Calculated properties

When orthorhombic SnGeSi$_{2}$O$_{8}$ [Cmmm] is calculated with TASK, the calculated minimum direct energy gap is 4.525 eV. When trigonal Ta$_{2}$VSiC$_{4}$ [P3m1] is calculated with DFT-LDA, the calculated band-gap energy is 0.00 eV. When monoclinic magnesium yttrium fluoride MgY$_{2}$F$_{8}$ [C2/m] (under uniaxial strain of +1.5% in the [010] direction) is calculated with r2SCAN+D3(BJ)-ATM, the energy relative to the unstrained structure is 1.733 meV atom⁻¹ and the σ (uniaxial, tension positive) is 2.867 GPa. We ran HSE06 hybrid DFT on Cd3SbBrCl2 [Pm] and found that its Br–neighbour distance averaged over the 2 closest atoms is 2.638 Å and its Cl–neighbour distance averaged over the 2 closest atoms is 2.697 Å. We ran HSE06 hybrid DFT on triclinic LiLa$_{2}$TaS$_{4}$O$_{2}$ [P1] and found that its calculated minimum direct energy gap is 2.659 eV and its hole effective mass (harmonic mean over directions) is 0.768 m₀. When monoclinic yttrium scandium indium nitride YScIn$_{2}$N$_{4}$ [Cm] is calculated with vdW-DF2, the electron effective mass is 0.15 m₀. When Ca2AgAs [Fm-3m] is calculated with PET-MAD-S 1.6 (machine-learned potential), the volume per atom is 24.1 Å³/atom. We ran r2SCAN meta-GGA on tetragonal barium iridium zinc nitride Ba$_{2}$IrZnN [P4/mmm] and found that its DOS within ~0.2 eV of E$_{F}$ is 0.437 states/eV per atom. When trigonal CoAuAgIn$_{2}$ intermetallic [P3m1] is calculated with HISS (remark: doubtful: the cell isn't fully relaxed), the volume per atom is 20.0 Å³/atom. We ran HSE06 hybrid DFT on monoclinic Rh$_{2}$Bi$_{2}$SeS [P2$_{1}$] and found that its theoretical density is 10.14 g/cc, its mean nearest-neighbour (NN) spacing is 2.536 Å, its a-axis length is 6.219 Å, its b is 6.220 Å, its unit cell dimension c is 6.222 Å and its angle β between the conventional lattice vectors a and c is 90.66 °. When Al5As3P2 [R3m] is calculated with MACE-MPA-0 (machine-learned potential), the volume per atom is 22.2 Å³/atom. We ran r2SCAN+SOC on BaAsF [Cmcm] and found that its E$_{form}$ is -2.60 eV per atom. We ran r2SCAN meta-GGA on tetragonal silver gold aluminum sulfide AgAuAl$_{2}$S$_{4}$ [I$\bar{4}$] and found that its highest phonon frequency at q = 0 for the cell used in the calculation is 443.3 cm-1. We ran PET-OMat-S (machine-learned potential) on orthorhombic Pt$_{3}$Pd$_{3}$Ag$_{3}$In$_{2}$Ga [Cmm2] (remark: without LO-TO splitting) and found that its maximum zone-center phonon frequency (no LO-TO splitting) is 188 cm-1. When rhombohedral RbIBrCl [R3m] is calculated with r2SCAN meta-GGA, the theoretical density is 3.762 g/cc, the mean nearest-neighbour (NN) spacing is 2.855 Å, the average distance from Br to the nearest atom is 2.689 Å and the average distance from Cl to the nearest atom is 2.587 Å. We ran r2SCAN meta-GGA on rhombohedral barium hafnium selenide BaHfSe$_{3}$ [R$\bar{3}$c] and found that its volume per atom is 28.1 Å³/atom.